DFT results

Formula	Space group	Case	Method	DOS within ~0.2 eV of EF [states/eV per atom]
TiRu5Al4	P4/mmm	(110) surface, 8.5 Å film	DFT (r2SCAN)	0.800
Pd5Sn(110) slab	Cmme, orthorhombic	d_slab = 9.1 Å	r²SCAN+SOC	0.696